Q: What does PET-MAD-S 1.6 (machine-learned potential) give for LiAg3 (I4/mmm)?
A: The ΔH$_{f}$ is -0.1 eV atom⁻¹.